{"compound": "In-Zn-O in the amorphous phase (In:Zn at. ratio 1:2)", "system": "O atom (bonded to 3 In and 1 Zn; 3.13 Å from the defect) at an O vacancy holding two H (charge 0; as two H on metals; the missing O was bonded to 2 In and 2 Zn; nearest metals Zn at 1.9 Å, In at 2.1 Å, In at 2.2 Å, Zn at 3.0 Å and Zn at 3.3 Å)", "method": "LAK on r²SCAN geometries", "remark": "such values missed their lab check; a learned potential made the glass", "quadrupole coupling C_Q of ¹⁷O [MHz]": 2.03}
{"compound": "amorphous InGaZnO4 generated with a cooling rate of 3 K/ps", "system": "O atom (bonded to 3 Ga; 2.73 Å from the defect) at an O vacancy (charge +2; the missing O was bonded to 1 In, 1 Ga and 1 Zn; nearest metals Ga at 2.2 Å, In at 2.3 Å, Zn at 2.3 Å, Zn at 2.7 Å and Zn at 3.2 Å)", "method": "HSE06 on r²SCAN geometries", "remark": "such values missed their lab check; a learned potential made the glass", "quadrupole coupling C_Q of ¹⁷O [MHz]": 5.39}
{"compound": "non-crystalline In–Ga–Zn oxide with [In]:[Ga]:[Zn] = 2:1:1", "system": "O atom (bonded to 3 In; 3.16 Å from the defect) at an O vacancy holding one H (charge -1; as H on metal; the missing O was bonded to 3 In and 1 Zn; nearest metals Zn at 1.9 Å, In at 2.2 Å, In at 2.2 Å, In at 2.8 Å and Zn at 3.5 Å)", "method": "LAK on r²SCAN geometries", "remark": "such values missed their lab check; a learned potential made the glass; it may ionize in a larger cell; metals trap two of the electrons, and in HSE06 such forms are almost never as stable as charge +1", "quadrupole coupling C_Q of ¹⁷O [MHz]": 4.50}
{"compound": "non-crystalline In–Ga–Zn oxide with [In]:[Ga]:[Zn] = 1:2:1", "system": "O atom (bonded to 1 In and 2 Ga; 2.18 Å from the defect) at interstitial H (charge +1; as a hydroxyl; nearest metals Ga at 2.4 Å, Ga at 2.4 Å, Zn at 2.4 Å, Ga at 2.7 Å and Zn at 2.9 Å)", "method": "r2SCAN", "remark": "such values missed their lab check; a learned potential made the glass", "quadrupole coupling C_Q of ¹⁷O [MHz]": 4.43, "field-gradient asymmetry η": 0.45}
{"compound": "amorphous In-Zn oxide (In:Zn = 1:1)", "system": "O atom (bonded to 4 Zn; 2.42 Å from the defect) at interstitial H (charge -1; as H on metal; nearest metals In at 1.8 Å, Zn at 1.9 Å, In at 2.5 Å, In at 2.8 Å and Zn at 2.8 Å)", "method": "LAK on r²SCAN geometries", "remark": "such values missed their lab check; a learned potential made the glass; usually not the lowest form at this charge", "quadrupole coupling C_Q of ¹⁷O [MHz]": 2.48}
{"compound": "amorphous In-Ga-Zn oxide (In:Ga:Zn = 3:1:1)", "system": "O atom (bonded to 1 In and 2 Ga at 1.82 to 2.13 Å), defect-free, quenched sample 1", "method": "r²SCAN with semicore states", "remark": "such values missed their lab check; a learned potential made the glass", "quadrupole coupling C_Q of ¹⁷O [MHz]": 3.75}
{"compound": "amorphous In-Ga-Zn oxide (In:Ga:Zn = 2:1:2)", "system": "O atom (bonded to 2 In, 1 Ga and 1 Zn; 3.77 Å from the defect) at interstitial H (charge +1; as a hydroxyl; nearest metals Ga at 2.3 Å, Ga at 2.3 Å, Zn at 2.7 Å, In at 2.8 Å and Zn at 3.0 Å)", "method": "LAK on r²SCAN geometries", "remark": "such values missed their lab check; a learned potential made the glass; the sign means little, as η is near 1", "quadrupole coupling C_Q of ¹⁷O [MHz]": -2.20}
{"compound": "non-crystalline In–Ga–Zn oxide with [In]:[Ga]:[Zn] = 1:3:2", "system": "O atom (bonded to 1 Ga and 2 Zn; 3.22 Å from the defect) at an O vacancy holding two H (charge 0; as two H on metals; the missing O was bonded to 1 Ga and 3 Zn; nearest metals Ga at 1.8 Å, Zn at 2.0 Å, Zn at 2.2 Å, Zn at 2.2 Å and Ga at 3.0 Å)", "method": "r2SCAN", "remark": "such values missed their lab check; a learned potential made the glass", "quadrupole coupling C_Q of ¹⁷O [MHz]": 4.69, "field-gradient asymmetry η": 0.76}
{"compound": "amorphous In-Ga-Zn oxide (In:Ga:Zn = 4:1:1)", "system": "O atom (bonded to 2 In and 1 Ga; 3.33 Å from the defect) at an O vacancy (charge +2; the missing O was bonded to 2 In and 2 Ga; nearest metals Ga at 2.2 Å, In at 2.3 Å, In at 2.5 Å, Ga at 2.8 Å and Zn at 3.3 Å)", "method": "LAK on r²SCAN geometries", "remark": "such values missed their lab check; a learned potential made the glass; includes a lasting rearrangement of the glass", "quadrupole coupling C_Q of ¹⁷O [MHz]": 3.76}
{"compound": "a-In2O3", "system": "O atom (bonded to 4 In at 2.12 to 2.22 Å) (the higher in coupling of 2 such), quenched structure 3, no defects", "method": "HSE06 on r²SCAN geometries", "remark": "such values missed their lab check; a learned potential made the glass", "quadrupole coupling C_Q of ¹⁷O [MHz]": 2.09}
{"compound": "Ga-Zn-O in the amorphous phase (Ga:Zn at. ratio 5:1)", "system": "O atom (bonded to 3 Ga; 3.39 Å from the defect) (the lower in coupling of 2 such) at an O vacancy (charge +2; the missing O was bonded to 2 Ga and 1 Zn; nearest metals Ga at 2.0 Å, Zn at 2.4 Å, Ga at 2.9 Å, Ga at 3.0 Å and Ga at 3.1 Å)", "method": "HSE06 on r²SCAN geometries", "remark": "such values missed their lab check; a learned potential made the glass; includes a lasting rearrangement of the glass", "quadrupole coupling C_Q of ¹⁷O [MHz]": 6.14}
{"compound": "non-crystalline In–Ga–Zn oxide with [In]:[Ga]:[Zn] = 5:1:3", "system": "O atom (bonded to 4 In; 3.93 Å from the defect) at interstitial H (charge +1; as a hydroxyl; nearest metals In at 2.6 Å, Zn at 2.6 Å, In at 2.6 Å, In at 2.6 Å and In at 2.7 Å)", "method": "r2SCAN", "remark": "such values missed their lab check; a learned potential made the glass", "quadrupole coupling C_Q of ¹⁷O [MHz]": 2.26, "field-gradient asymmetry η": 0.73}